DFT results

a KRhSe2(11-20) slab in R3m (7.7 Å film) was studied in DFT-PBEsol, where its E_surf equals 0.7 J m-2.
Within DFT-PBEsol, Pt4Zn2InGa in Amm2 is found to have a density of states N(E) averaged over approximately EF ± 0.4 eV of 0.263 states/eV per atom.
Within DFT (r2SCAN), Se substituting for Bi in Ba5Bi2O2 in C2/m (1 in 8) is found to have an a of 14.37 Å, a b-axis lattice constant of 5.534 Å, a unit-cell parameter c of 8.158 Å, an average distance from the dopant site to its 8 nearest neighbors of 3.528 Å and a lattice volume change on a per-atom basis of -1.255 %.
Within DFT-PBEsol, TiV2Mn in Immm is found to have a density of states N(E) averaged over approximately EF ± 0.4 eV of 1.025 states/eV per atom.
TaSn4S6Se4 in P3m1 was studied in DFT (LDA), where its density of states N(E) averaged over approximately EF ± 0.4 eV equals 0.193 states/eV per atom.
zeta-Cu10Sn3 in P63/m was studied in r2SCAN+rVV10, where its formation energy per atom equals 0.0 eV atom⁻¹.
A neutral Ga-on-Al antisite (site 1 of 2) in GaAlSb2 in C222 (24-atom cell) was studied in hybrid DFT (HSE06), where its calculated largest gap near EF equals 1.079 eV and its calculated gap between the highest occupied and lowest unoccupied levels equals 1.079 eV.
an AgZn2Ga(110) slab in P4/mmm (4.8 Å film) was studied in hybrid DFT (HSE06), where its calculated band gap equals 0.0 eV.
VMo3B4 in Pm was studied in HISS, where its density of states N(E) averaged over approximately EF ± 0.4 eV equals 0.356 states/eV per atom.
Within DFT-PBEsol, the (010) surface of MgPd3P in P21/m (7.8 Å film) is found to have a density of states N(E) averaged over approximately EF ± 0.2 eV of 0.542 states/eV per atom.
IrCo4Ni in C2 was studied in DFT (r2SCAN), where its calculated band gap equals 0.0 eV.
WPt5Cu4 in P4/mmm was studied in EAM (force field), where its G_VRH equals 52.59 GPa, its Young's modulus (Voigt–Reuss–Hill average) equals 144.7 GPa, its elastic modulus C11 equals 295.9 GPa, its elastic modulus C12 equals 119.8 GPa, its elastic modulus C13 equals 175.2 GPa and its elastic modulus C33 equals 221.0 GPa.